{"compound": "thermal AB-cycle ALD of WSi₂ (A = W(CO)₆, B = Si₂H₆) on Si-terminated tetragonal WSi₂(112)", "system": "doses: 10 Pa for 2 s then 100 Pa for 10 s, with 5 s purges", "method": "a mean-field microkinetic model on optB88-vdW//rev-vdW-DF2 (worse than guessing on published processes)", "remark": "this model missed its lab check; growth from the precursor alone may be false; the model has no sink for the precursor's carbon, so any that stays limits growth; saturation is unsure, as dense layers rebuild the surface; unlimited, CVD-like growth from an endless supply of gas", "net Si growth per cycle (400 °C) [atoms/nm²]": 64, "net W growth per cycle (400 °C) [atoms/nm²]": 32}
{"compound": "ligand-exchange equilibrium [TiF₂(OH)₂(H₂O)₂] + HF ⇌ [TiF₃(OH)(H₂O)₂] + H₂O in water", "method": "PBE0-D3(BJ)/SMD//B3LYP-D4 with 12 explicit outer waters", "remark": "not checked against measurements, and ωB97M-V/SMD's mean absolute error on binding constants is 1.8 log units", "log10 of the equilibrium constant at 25 °C": 3.3}
{"compound": "gaseous Ru(C2H4)(CO)3⁻", "system": "doublet, anion of: tricarbonyl(ethylene)ruthenium", "method": "ωB97X-D3(BJ)", "Hirshfeld charge on the Ru atom [e]": 0.18, "Hirshfeld charge on the ethylene ligand [e]": -0.41, "least positive Hirshfeld charge on one carbonyl ligand [e]": -0.27, "most positive Hirshfeld charge on one carbonyl ligand [e]": -0.24, "Hirshfeld spin population on the Ru atom": 0.59, "Hirshfeld spin population on the ethylene ligand": 0.06}
{"compound": "bare Mo(110)", "system": "surface Mo atom (bonded to 10 Mo, and to Si of the adsorbate; 0.1 Å above the adsorbate-free surface's top heavy atom) beside the adsorbed product of the step SiH2* → SiH* + H* (earlier: SiH4 dissociates at its bond to H, then the fragment gives H to the face), coverage 0.89 per nm²", "method": "r²SCAN on r²SCAN+rVV10 geometries", "remark": "the product may have lower forms", "Bader charge of Mo (ground state) [e]": 0.10, "Bader charge of Mo (with the core hole, counting its charge) [e]": -0.34}
{"compound": "gas-phase dissociative ionization e⁻ + i-Si4H10 → SiH(SiH3)2 + SiH3⁺ + 2 e⁻", "method": "r²SCAN-D4//ωB97X-D3(BJ)", "remark": "not checked against measurements", "thermochemical threshold energy at 0 K [eV]": 11.26}
{"compound": "low quartz (silicon dioxide)", "system": "Au-for-Si substitution, charge 0, spin 1/2, about C1 symmetry, nucleus: O with 1 Si at 1.65 Å and 1 Au at 1.88 Å, with the most spin", "method": "DD-PBE0 on HSE06 geometries", "isotropic ¹⁷O hyperfine coupling a [MHz]": -16.0, "axial ¹⁷O hyperfine coupling b (A∥ = a + 2b) [MHz]": -65.0, "net spin on the atom (in its Voronoi cell) [electrons]": 0.359}
{"compound": "cubic TaN (tantalum mononitride)", "space_group": "Fm-3m", "system": "randomly placed Cl atoms on N sites, c = 5.8/100 per lattice site, or 12% relative to N sites only", "method": "r²SCAN on PBEsol geometries", "remark": "the perfect host distorts too; the lattice partly rebuilt itself on relaxing; a cell changed shape, which a film might not allow", "rough share of the projected density of states at the Fermi level (on Ta) [%]": 88, "rough share of the projected density of states at the Fermi level (on N) [%]": 11, "rough share of the projected density of states at the Fermi level (on Cl) [%]": 1}
{"compound": "polar orthorhombic (Pca21) Hf0.5Zr0.5O2 with Sc on 6.25% of the cation sites and compensating vacancies on 1.56% of the O sites", "system": "clamped to the polar phase's (111) plane at +3% biaxial strain, in its own lowest orientation, one quasi-random Hf15Zr15Sc2O63 cell", "method": "r²SCAN+rVV10", "remark": "not checked against measurements", "energy relative to the polar Pca21 film [meV per formula unit]": 0.0}
{"compound": "free-standing (011) slab of polar orthorhombic (Pca21) HfO₂ with 8 cation layers", "system": "bulk P along [001], HCl surface density of 3 per 37 Å² on each of the two faces", "method": "r²SCAN+rVV10", "remark": "not checked against measurements; it may have no barrier to the lower form; only metastable", "spacing between cation layers 1 and 2 (counted from the polarization's positive face) [Å]": 1.696, "spacing between cation layers 2 and 3 (counted from the polarization's positive face) [Å]": 1.817, "spacing between cation layers 3 and 4 (counted from the polarization's positive face) [Å]": 1.799, "spacing between cation layers 4 and 5 (counted from the polarization's positive face) [Å]": 1.772, "spacing between cation layers 5 and 6 (counted from the polarization's positive face) [Å]": 1.819, "spacing between cation layers 6 and 7 (counted from the polarization's positive face) [Å]": 1.849}
{"compound": "B-doped layered hexagonal AlN (25% of cation sites, layers held flat)", "system": "fully relaxed Al₃₆B₁₂N₄₈ supercell, one special quasi-random structure", "method": "HSE06 on r²SCAN+rVV10 geometries", "remark": "not checked against measurements", "energy relative to the wurtzite phase [meV per formula unit]": 293.8}
{"compound": "TiN(100) (clean surface)", "system": "reaction RuCp2 → C10H9Ru* + H* (by C-H scission, with the H going to the surface's N; RuCp2 = bis(cyclopentadienyl)ruthenium) at a full inhibitor layer of butanal (bound by butanal → C4H7O* + ½ H2; 5.6 per nm²), less one molecule per cell,, A = 1.78 nm² per cell", "method": "r²SCAN+rVV10", "remark": "not checked against measurements; a spectator ligand has slipped on or left its metal; an unconfirmed saddle", "transition-state energy (relative to the separated reactants) [eV]": 2.81, "activation barrier (from the adsorbed state) [eV]": 3.46, "shift of the transition-state energy by the inhibitor (inhibited less uninhibited surface, each at its best site) [eV]": 2.58}
{"compound": "gaseous GaCl2(OH)", "system": "name: dichloro(hydroxo)gallium", "method": "PBE0-D3(BJ)//ωB97X-D3(BJ)", "remark": "not checked against measurements", "vertical ionization energy [eV]": 11.52, "adiabatic ionization energy [eV]": 10.98, "vertical electron affinity [eV]": 0.33, "adiabatic electron affinity [eV]": 1.54, "anion vertical detachment energy [eV]": 2.88}
{"compound": "bare W(110) versus amorphous Si3N4 with 4.3 NH2 and 4.3 NH per nm²", "system": "initial uptake of HfCl4 after the inhibitor N,N-dimethylaniline (100 Pa; a full layer wherever it stays), precursor at 10 Pa", "method": "transition-state theory on r²SCAN+rVV10 (no better than guessing on published processes)", "remark": "this method missed its lab check on sticking probabilities; first steps on ideal surfaces, not a film's selectivity; one patch of a glass that a learned potential made; the limits are for a further step that takes 1 s or no time; the slab has a lower form; this approach missed its lab check on selectivity; uptake on Si3N4 may be too high; uptake on W(110) may be too low", "lower limit of log10 of the uptake rate on W(110) over that on Si3N4 (150 °C)": -7.2, "lower limit of log10 of the uptake rate on W(110) over that on Si3N4 (250 °C)": -9.2, "lower limit of log10 of the uptake rate on W(110) over that on Si3N4 (350 °C)": -10.6, "upper limit of log10 of the uptake rate on W(110) over that on Si3N4 (150 °C)": 0.0, "upper limit of log10 of the uptake rate on W(110) over that on Si3N4 (250 °C)": 0.0, "upper limit of log10 of the uptake rate on W(110) over that on Si3N4 (350 °C)": 0.0}
{"compound": "an adlayer of NH3 on Ni-terminated δ-Ni2Si(100) (axes b < a < c)", "system": "1.05 nm² cell", "method": "rev-vdW-DF2", "remark": "the program warned about an electronic state", "work function (7.6 per nm²) [eV]": 2.44, "mean Bader charge per adsorbate (7.6 per nm²) [e]": -0.04}
{"compound": "Li2AuSb", "space_group": "F-43m", "method": "r²SCAN", "remark": "the lattice has imaginary phonons at 295 K in one or more functionals", "lattice constant a [Å]": 6.554, "experiment": "a = 6.441 Å (ordered Zintl phase)"}
{"compound": "an extra Cl atom in amorphous Ru50Ta50", "system": "in one cell, at the highest saddle of the easiest endless path, with nearby atoms Ta 2.32, Ta 2.33, Ru 2.48, Ta 2.48, Ru 2.59, Ta 2.71 Å away", "method": "r²SCAN", "remark": "a learned potential made the glass; no mode is imaginary here, as the unstable one also moves the host", "vibrational frequency of Cl in the fixed host (lowest of three modes) [cm⁻¹]": 79, "vibrational frequency of Cl in the fixed host (middle of three modes) [cm⁻¹]": 273, "vibrational frequency of Cl in the fixed host (highest of three modes) [cm⁻¹]": 427}
{"compound": "amorphous mixed oxide of indium, gallium and zinc in the atomic proportions 3:1:2", "system": "O atom (neighbours In at 2.08 Å (which has 6 O), In at 2.14 Å (5 O), In at 2.15 Å (5 O), In at 2.63 Å (5 O); 2.65 Å from the defect) at an O vacancy (charge 0; the missing O was bonded to 3 In; nearest metals In at 1.8 Å, In at 1.8 Å, In at 2.1 Å, Ga at 3.6 Å and Zn at 3.7 Å), broadening of 1 eV, energy axis shifted so the ZnO peak matches experiment", "method": "r²SCAN with a full core hole", "remark": "not checked against measurements; a learned potential made the glass", "peak cross-section of the O K-edge absorption (1st of 2 peaks) [Mb]": 1.09, "peak cross-section of the O K-edge absorption (2nd of 2 peaks) [Mb]": 0.66}
{"compound": "otherwise H-covered Si(001)-2×1", "system": "band of the antisymmetric deformation of SiH3 bonded to Ge (2 modes per cell) at the reacting site after the step SiH3Cl(g) → SiH3* + Cl* (at the two atoms of one dimer (bare Ge and bare Ge)), 2.4 nm² cell", "method": "GGA-PBEsol", "remark": "not checked against measurements; the product may have lower forms; rough, from few k-points", "infrared intensity (per cell, summed over both in-plane directions) [km/mol]": 92}
{"compound": "4H-SiC", "space_group": "P63mc", "system": "Br on C's site, 4H polytype, hexagonal (h) C site, charge +3, no free-carrier scattering, 1e20 defects/cm³, averaged over directions", "method": "r²SCAN + T-matrix and Boltzmann transport", "remark": "this method missed its lab check on dopants that give free carriers; the defect's scattering is probably a little low", "lattice thermal conductivity at 300 K (free paths limited by boundaries to 20 nm) [W/(m K)]": 23.8, "lattice thermal conductivity at 300 K (free paths limited by boundaries to 100 nm) [W/(m K)]": 47.5, "lattice thermal conductivity at 300 K (free paths limited by boundaries to 1000 nm) [W/(m K)]": 78.5}
{"compound": "pristine (0001) facet of α-phase Al₂O₃", "system": "C atom (in C2H6N; bonded to 3 H and N; one of 2 alike) of reacted Ta(NMe2)5 (split into C8H24N4Ta (on Al and O) and C2H6N (on Al)), θ = 0.73 nm⁻²", "method": "r²SCAN+rVV10", "remark": "other products may be lower", "shortest bond length C-H [Å]": 1.09, "longest bond length C-H [Å]": 1.11, "bond length C-N [Å]": 1.44, "height above the adsorbate-free surface's top heavy atom [Å]": 3.0}
{"compound": "fragmentation of adsorbed Mo(CO)₃ into Mo(CO)₂ and CO adspecies on Si-terminated Mo₃Si(110)", "method": "rev-vdW-DF2", "remark": "this method puts whole depositions too far uphill", "reaction energy (each species adsorbed separately) [eV]": 0.25}
{"compound": "gas-phase reaction Zn(OEt)2 + NH3 → Zn(NH2)(OEt) + EtOH", "method": "transition-state theory on ωB97M-V//PBE0-D3(BJ)", "remark": "not checked against measurements; the saddle lies below the separated products; the reactants first form a complex; the barrier from the reactants' complex may be much higher", "log10 of the rate per molecule in s⁻¹ under 100 Pa of the co-reactant (200 °C)": 2.6, "log10 of the rate per molecule in s⁻¹ under 100 Pa of the co-reactant (300 °C)": 2.6, "log10 of the rate per molecule in s⁻¹ under 100 Pa of the co-reactant (400 °C)": 2.6}
{"compound": "wurtzite AlN co-doped with Zn (33.3% of cation sites) and V (16.7% of cation sites)", "system": "fully relaxed, single Al₂₄Zn₁₆V₈N₄₈ SQS, single domain", "method": "HSE", "remark": "not checked against measurements", "piezoelectric constant e33 [C/m²]": 1.27, "piezoelectric constant e31 [C/m²]": -0.38, "piezoelectric constant e15 [C/m²]": -0.09, "piezoelectric constant e31,f of a clamped film [C/m²]": -0.88}
{"compound": "cubic In₂IrLi", "space_group": "Fm-3m", "system": "r²SCAN geometry", "method": "HSE06 + Boltzmann transport with a constant mean free path", "remark": "the same calculation in r2SCAN missed its lab check", "ordinary weak-field Hall coefficient at 295 K (negative if electron-like) [×10⁻¹⁰ m³/C]": 0.743}